Simulation summary

- first transition state in the aqueous cleavage of the Ge-O bond of GeH(SiH3)2-OH (a cluster model of SiGe) by OH⁻, 3 further explicit waters, etchant at 1 mol/L, associative path; at this point: Ge-O forms and H transfer: ωB97M-V/SMD//B3LYP-D4 Ge(central)–O(leaving) Wiberg index 0.65, IAO charge on the central Ge atom 0.49 e, intrinsic atomic orbital (IAO) charge of the departing oxygen -0.93 e, Wiberg index of the developing Ge···O bond 0.12
- gas-phase ion-pair formation e⁻ + HfF2(NMe2) → HfF2⁻ + NMe2⁺ (rearranged) + e⁻: r2SCAN-D4//ωB97X-D3(BJ) (remark: not checked against measurements) thermochemical threshold E_th(0 K) 9.18 eV
- HfSiO4 [I4_1/amd, #141], B_Si–Y_Hf pair, charge -1, spin 1/2, about Cs symmetry, nucleus: Si with 4 O at 1.62 to 1.63 Å, 4.84 Å from the atom with the most spin: DFT-HSE06 ∫(ρ↑ − ρ↓) dV over the atom's Voronoi cell 0.000 electrons
- Ge, F_i–O_i pair, at the measured lattice, charge +1, Cs symmetry, local vibrational mode: the 3rd highest of 4, mainly a stretch of Ge-F: RPBE harmonic vibrational frequency (64-site supercell, single k-point) 423 cm^-1
- OsSi [Pm-3m, #221], free-standing 1.46 nm thick (110) film, 7 atomic layers: RPBE on rescaled r2SCAN geometries DOS at E_F 0.387 states/(eV atom)
- alpha-Al2O3 [R-3c, #167], Hf_Al–Vac_Al pair, charge 0, spin 1, about C1 symmetry, nucleus: O with 4 Al at 1.85 to 2.08 Å, 2.29 Å from the atom with the most spin: PBEsol on HSE06 geometries Fermi contact hyperfine coupling a_iso of ¹⁷O -12.1 MHz, ¹⁷O anisotropic HFCC A_aniso (A∥ = A_iso + 2A_aniso) -12.8 MHz, nuclear quadrupole coupling constant of ¹⁷O 3.35 MHz, ∫(ρ↑ − ρ↓) dV over the atom's Voronoi cell 0.156 electrons
- VSi2 [P6_222, #180], free-standing 0.97 nm diameter [2-1-10] nanowire, 27 atoms per repeat, as V9Si18: DFT-r2SCAN (remark: partly reconstructed from the ideal cut; magnetic here, unlike the bulk, perhaps spuriously) average bond length change upon relaxation from the ideal cut 1.5 %, maximum internuclear distance across the wire 9.2 angstrom
- amorphous InGaZnO_x (In/Ga/Zn molar ratio 2/3/1), O atom (bonded to 1 In, 1 Ga and 1 Zn; 3.92 Å from the defect) at an O vacancy (charge 0; the missing O was bonded to 2 In and 1 Ga; nearest metals Ga at 1.5 Å, In at 2.4 Å, In at 2.5 Å, Zn at 2.9 Å and Ga at 2.9 Å): DFT-r2SCAN (remark: not checked against measurements; a learned potential made the glass; with the core hole its sign may differ) initial-state ΔBE(O 1s) vs. the O mean in the defect-free film -0.81 eV, ΔE_B(O 1s, initial state) with respect to the same site in the defect-free cell 0.17 eV
- O vacancy with 2 N in place of 2 O beside it near the interface of orthorhombic Hf0.5Zr0.5O2(100) on amorphous Al2O3, 0.0 Å into the amorphous Al2O3 from interface 1: HISS (remark: one site in one model; a lower structure may be missing; involves a charge at which two N have bonded as N2 or its anion; includes a wider rearrangement of the stack; not checked against measurements) passivation reaction energy (negative if exothermic) exchanging atoms with N2 molecules and O2 molecules (Fermi level at mid-gap of orthorhombic Hf0.5Zr0.5O2) 8.24 eV
- substitutional defect Zn_S in an unsupported 2H-WS2 sheet one monolayer thick: DFT-HSE06 (remark: a lower bound, as the guest's own compounds aren't counted; not checked against measurements) defect formation energy in the neutral charge state, W-rich limit, hcp Zn reference 2.63 eV, defect formation energy in the neutral charge state, S-rich limit, hcp Zn reference 4.00 eV
- reaction Ni(iPr-dad)2* → Ni(iPr-dad)* + iPr-dad* on Al/Ni-terminated NiAl(110) precovered with 1.8 CH3CH(CH2)CH3 per nm², 1.64 nm² cell, iPr-dad: 1,4-diisopropyl-1,4-diazabutadiene: harmonic transition-state theory on optB88-vdW//rev-vdW-DF2 (remark: the same calculation in rev-vdW-DF2 missed its lab check on clean surfaces' barriers; DFT didn't follow the whole path; may be too fast, as any rise to the separated fragments isn't counted) log10 of the forward rate coefficient in s⁻¹ at 200 °C 2.2, log10 of the forward rate coefficient in s⁻¹ at 300 °C 3.7, log10 of the forward rate coefficient in s⁻¹ at 400 °C 4.8
- amorphous In-Zn mixed oxide with a molar In-to-Zn ratio of 2:1, O atom (bonded to 3 In and 1 Zn; 3.72 Å from the defect) at an O vacancy with one H 2.8 Å away (charge -1; as H on metal; the missing O was bonded to 3 In; the metals nearest to the vacant site are In at 1.4 Å, Zn at 2.0 Å, Zn at 2.4 Å, In at 2.5 Å and Zn at 3.2 Å): DFT-r2SCAN (remark: such values missed their lab check; a learned potential made the glass; the structure isn't a minimum in HSE06; it may ionize in a larger cell; metals trap two of the electrons, and in HSE06 such forms are almost never as stable as charge +1) C_Q(¹⁷O) -2.25 MHz, EFG asymmetry parameter η 0.70
- Mn at the Σ9 (114)[1-10] symmetric tilt grain boundary in fcc Cu, substituting for Cu, 0.92 solute atoms per nm²: r2SCAN + Landauer transport (remark: this method missed its lab check on pure metals' clean boundaries; a lower structure may exist; what a magnetic solute adds depends strongly on the functional; may not be converged) Δγ_GB (specific resistance change from the clean GB) 0.025 fΩ m², resistance-area product 0.143 fΩ m², mean electron reflectance 13.9 %, areal Landauer conductance 0.9749 ×10¹⁵ S/m²
- HfO2 [Pca2_1, #29], In_Hf, charge 0, spin 1/2, about C1 symmetry, nucleus: O with 2 Hf at 2.04 to 2.14 Å, 1 O at 2.32 Å and 1 In at 2.47 Å, with the most spin: DD-PBE0 on HSE06 geometries (remark: a lower, rearranged state exists; the electron may be partly the host's own) Fermi contact hyperfine coupling a_iso of ¹⁷O -39.5 MHz, ¹⁷O anisotropic HFCC A_aniso (A∥ = A_iso + 2A_aniso) -83.4 MHz, nuclear quadrupole coupling constant of ¹⁷O -9.34 MHz, ∫(ρ↑ − ρ↓) dV over the atom's Voronoi cell 0.525 electrons
- interstitial O near the interface of amorphous HfO2 on amorphous InGaZnO4, 0.8 Å into the amorphous HfO2 from interface 2, bonded to 1 Hf + 1 In + 1 O at charge 0, bonded to 3 Hf + 1 In at charge -2, Fermi level at the VBM of amorphous InGaZnO4, against O2 molecules: HISS (remark: one site in one model; not checked against measurements) defect formation energy E_f for q = 0 0.64 eV, defect formation energy E_f for q = -1 3.67 eV
- amorphous InGaZnO_x (In/Ga/Zn molar ratio 1/2/1), O atom (bonded to 2 Ga and 1 Zn; 3.09 Å from the defect) at interstitial H (charge -1; as a hydroxyl; nearest metals Zn at 2.5 Å, Zn at 2.5 Å, Ga at 2.6 Å, Ga at 2.6 Å and Ga at 2.9 Å): HSE06 on r2SCAN geometries (remark: such values missed their lab check; a learned potential made the glass; metals trap two of the electrons, and in HSE06 such forms are almost never as stable as charge +1; includes a lasting rearrangement of the glass) C_Q(¹⁷O) 6.30 MHz
- bond scission of adsorbed CF2O that gives CFO* and F* on iridium (100): harmonic transition-state theory on RPBE//rev-vdW-DF2 log10 of the backward rate constant in site⁻¹ s⁻¹ at 300 °C and unit coverages 3.8, log10 of the probability of reaction per surface impingement from the gas at 300 °C -6.9
- AlV2C [P6_3/mmc, #194], K diffusion by exchange with a vacancy, on Al's site, paired with a vacancy of Al: PBEsol on r2SCAN geometries (remark: the same calculation in r2SCAN missed its lab check) extrinsic diffusion activation energy (fixed vacancy concentration) 0.30 eV
- 4H-SiC, As at the Si position adjacent to vanadium at the Si position, on the hexagonal site of Si and the quasi-cubic site of Si, net spin 1 μB at charge +1 and 2 μB at charge 0: HISS (remark: such values missed their lab check) photoluminescence linewidth at 0 K for recombination of a conduction-band electron with the defect in charge state +1 0.46 eV, FWHM at 0 K of the luminescence from hole capture by a centre of charge 0 0.45 eV
- C [Fd-3m, #227], Re_C, net spin 2 μB at charge +1 and 1 μB at charge 0: DD-r2SCAN (remark: such values missed their lab check) vertical emission energy for radiative electron capture at charge state +1 3.81 eV, vertical photoionisation energy for electron release from charge state 0 3.88 eV, vertical photoluminescence energy for hole capture at charge 0 1.70 eV, E_opt (vertical), hole photoionization to the valence band from charge +1 1.78 eV
- the gas-phase ligand exchange MoOF4 + Al(C2H5)3 → MoO(C2H5)F3 + Al(C2H5)2F: transition-state theory with Eckart tunneling on ωB97M-V//ωB97X-D3(BJ) (remark: not checked against measurements; overstated, as the saddle lies below the reactants) log10 of the high-pressure-limit rate constant (cm³ molecule⁻¹ s⁻¹) at 100 °C -9.6, log10 of the high-pressure-limit rate constant (cm³ molecule⁻¹ s⁻¹) at 200 °C -9.6, log10 of the high-pressure-limit rate constant (cm³ molecule⁻¹ s⁻¹) at 300 °C -10.2, log10 of the high-pressure-limit rate constant (cm³ molecule⁻¹ s⁻¹) at 400 °C -10.8
- Si3N4 (11-21) [P6_3/m, #176], β-Si3N4-type structure, 13.8 Å slab, relaxed in the 1×1 cell, a corrugated cut whose sides interlock by 0.52 Å, with Si outermost on both sides, for the N atom 0.57 Å below the outermost atom: DFT-r2SCAN (remark: a lower structure may be missing; may depend on the slab's thickness) out-of-plane displacement Δz from the bulk site (positive outward) -0.06 angstrom, magnitude of the lateral shift from the unrelaxed bulk position 0.30 angstrom, Bader charge -2.26 e, d_min(N-Si) 1.687 angstrom
- reaction Cu(dmap)* → Cu* + dmap* on Al/Cu-terminated θ-CuAl2(101), dmap: 1-dimethylamino-2-propoxide: optB88-vdW//rev-vdW-DF2 (remark: this method puts whole depositions too far uphill) reaction energy E_rxn, non-interacting separate adsorbates -0.21 eV
- [Au(C3H4N2)(H2O)3]³⁺(aq) ⇌ [Au(C3H4N2)(OH)(H2O)2]²⁺(aq) + H⁺(aq), ligand, in any protonation state: imidazole: ωB97M-V/SMD//B3LYP-D4 with 12 explicit outer waters (remark: this method missed its lab check; the method's mean absolute error on like measurements is 1.6 log units) negative base-10 logarithm of the acid dissociation constant at 25 °C -2.5, standard Gibbs free energy change for the reaction at 25 °C -14.1 kJ/mol
- wurtzite GaN with Sb on 16.7% of the cation sites, stress-free, one quasi-random Ga40Sb8N48 cell, lowest unconstrained path found for polarization reversal in 48 formula units: HSE06 on r2SCAN+rVV10 geometries (remark: not checked against measurements; may not be the barrier out of the starting state; the saddle is unconfirmed) transition-state energy for polarization switching, relative to the initial polar state 51.5 meV per formula unit
- amorphous InGaZnO_x (In/Ga/Zn molar ratio 1/3/2), O atom (neighbours Ga at 1.81 Å (which has 4 O), Zn at 1.93 Å (4 O), Zn at 1.95 Å (4 O); 2.73 Å from the defect) at an O vacancy with one H 3.6 Å away (charge -1; as H on metal; the missing O was bonded to 1 Ga and 3 Zn; the metals nearest to the vacant site are Zn at 1.2 Å, Ga at 1.6 Å, Zn at 2.4 Å, Ga at 3.0 Å and Ga at 3.5 Å): HSE06 ΔSCF on r2SCAN geometries (remark: not checked against measurements; a learned potential made the glass; metals trap two of the electrons, and in HSE06 such forms are almost never as stable as charge +1; without the cell's charged background, about 0.2 eV higher per unit of positive charge) ΔBE(O 1s) relative to the O mean in the defect-free film -0.76 eV
- decomposition of surface-bound CH3CH2OH to surface-bound CH2CH2OH and H on Mo(110) with 2.7 coadsorbed CH2CHCH2 per nm², 1.12 nm² cell: harmonic transition-state theory on r2SCAN+rVV10//rev-vdW-DF2 (remark: the same calculation in rev-vdW-DF2 missed its lab check on clean surfaces' barriers) log10 of the forward rate coefficient in s⁻¹ at 200 °C 6.5, log10 of the forward rate coefficient in s⁻¹ at 300 °C 7.5, log10 of the forward rate coefficient in s⁻¹ at 400 °C 8.3, log10 of the backward rate constant in site⁻¹ s⁻¹ at 300 °C and unit coverages 2.8
- amorphous In-Ga oxide (In:Ga = 1:5), O atom (bonded to 1 In and 2 Ga; 2.60 Å from the defect) at interstitial H (charge -1; as H on metal; nearest metals Ga at 1.5 Å, In at 2.3 Å, Ga at 2.3 Å, Ga at 3.5 Å and Ga at 3.5 Å): DFT-r2SCAN (remark: not checked against measurements; a learned potential made the glass; usually not the lowest form at this charge; includes a lasting rearrangement of the glass; without the cell's charged background, about 0.2 eV higher per unit of positive charge; with the core hole its sign may differ) initial-state ΔBE(O 1s) vs. the O mean in the defect-free film -0.53 eV, ΔE_B(O 1s, initial state) with respect to the same site in the defect-free cell -0.21 eV
- third transition state in the aqueous oxidation of the Si-C bond of Si(OH)F2-CH2SiH3 (a cluster model of SiC or SiCO) by peracetic acid, 3 further explicit waters, etchant at 1 mol/L, multistep oxidation; at this point: C-O forms, Si-C breaks and O-O breaks: B3LYP-D4/C-PCM Si-C bond distance (bond to the leaving group) 2.000 angstrom, magnitude of the imaginary wavenumber 563 cm^-1
- aqueous reaction of the OH⁻ ion with WO2(OH)-NHWO2OH (a model cluster for the oxidised surface of tungsten nitride) that breaks the W–N bond, 3 further explicit waters, etchant at 1 mol/L, hydrolysis: LC-ωPBE-D3(BJ)/SMD//B3LYP-D4 (remark: this method missed its lab check; the change with temperature is unreliable; the metal has fewer neighbors than in many solids, so may react far more easily than its film; the metal may hold too few waters; ωB97M-V's barriers on metals are below measured ones; forms with a further bridge, which can be much lower, were left out) log10 of the per-bond transition state theory rate in s⁻¹ at 80 °C in 1 M etchant 10.8
- Si52N56H16 supercell representing Si-rich amorphous SiN:H with 13 at% H, reaction Si-Si + NH3 → Si-NH2 + H-Si of one molecule with one Si-Si bond, at one 2.36 Å bond picked as typical, with the attacked Si bonded to 1 H, 2 N and 1 Si, and the leaving Si to 3 N and 1 Si at angles of 104°, 107° and 116° to the bond, with the molecule beside it, before it reacts: r2SCAN+rVV10 (remark: the glass is a bond-switching model) distance of the leaving Si from the Si under attack 2.46 angstrom, distance of the molecule's nitrogen atom from the attacked silicon atom 1.98 angstrom, distance between the attacking molecule's nitrogen and the transferring hydrogen 1.02 angstrom, d(Si_leaving–H_transferred) 3.27 angstrom
- cubic SrTiO3 (Pm-3m) with W on 6.25% of the Ti sites (1.0×10²¹ cm⁻³), periodic array of neutral dopants, at the undoped r2SCAN lattice, no spin-orbit coupling: LAK on r2SCAN geometries (remark: not checked against measurements) rigid-band E_F − E_CBM of the pure host at equal electron concentration 0.214 eV, g(E_F) of the undoped host in the rigid-band model at equal electron concentration 1.7e+22 per eV per cm³